DFT results

| crystal | symmetry | theory | formation energy [eV per atom] |
|---|---|---|---|
| AuCu3-type YIn3 | Pm-3m, no. 221 | DFT (r2SCAN) | -0.5 |
| MnCuGa | Cmcm | DFT (r2SCAN) | -0.2 |
| Ca4YSbAs2 | I4/mcm, no. 140 | DFT (PBE) | -1.0 |
| Li3MgPt2Sb2 | I-42d, no. 122 | DFT (r2SCAN) | -0.7 |
| EuCr2Si2B | P4/mmm | DFT (PBE) | -0.4 |
| Rb2Ca2O3(O2)5 | Pm, no. 6 | DFT (PBE) | -1.0 |
| double perovskite Ba2EuSbO6 | - | DFT (r2SCAN) | -2.7 |
| Zr6Pd2Pt | I4/mcm, no. 140 | DFT (r2SCAN) | -0.6 |
| TiC2 | P6/mmm | DFT (PBE) | 0.6 |
| Fr2Ta4O11 | P-3m1, no. 164 | DFT (r2SCAN) | -2.9 |
| CdNiF5 | P-1, no. 2 | r2SCAN+U | -2.1 |
| Ta2FeSi2 | Immm | DFT (r2SCAN) | -0.5 |
| Fe4NiAl8 | I4mm, no. 107 | DFT (r2SCAN) | -0.3 |
| Fe5(PO4)3(OH) | P21, no. 4 | r2SCAN+U | -2.0 |
| UCoIrAlSi | P4/nmm, no. 129 | DFT (r2SCAN) | -0.7 |
| Pd6Si2B | P-62m | DFT (r2SCAN) | -0.5 |
| Sr2NH2(NH2) | Imm2 | DFT (r2SCAN) | -0.6 |
| Mn3SnSe5 | C2221, no. 20 | r2SCAN+rVV10 | -0.7 |
| IrP2 | P21/c, no. 14 | r2SCAN+rVV10 | -0.8 |
| LaMnO4 | I41/amd, no. 141 | r2SCAN+U | -2.5 |
| CsRbTeF6 | P3, no. 143 | r2SCAN0 | -2.7 |
| BaBeSi2Te6 | P1, no. 1 | DFT (r2SCAN) | -0.6 |
| TlAlF6 | R-3, no. 148 | PBE0 | -2.8 |
| Mn2Sn | P63/mmc, no. 194 | DFT (r2SCAN) | 0.0 |
| ZnHf(BO3)2 | R-3 | hybrid DFT (HSE06) | -2.6 |
| Yb3SbN | Pm-3m | DFT (r2SCAN) | -1.3 |
| MnFe2B2 | P4/mbm, no. 127 | DFT (PBE) | -0.3 |
| MgCdSe2 | Pna21, no. 33 | DFT (r2SCAN) | -1.1 |
| CsYMgTe2Se | Cmcm, no. 63 | r2SCAN+rVV10 | -1.6 |
| MgSn2F6 | C2, no. 5 | r2SCAN+rVV10 | -2.9 |
| CoMoTeO6 | P21212, no. 18 | DFT (PBE) | -1.4 |
| GeH2Br2 | P21, no. 4 | rev-vdW-DF2 | -0.3 |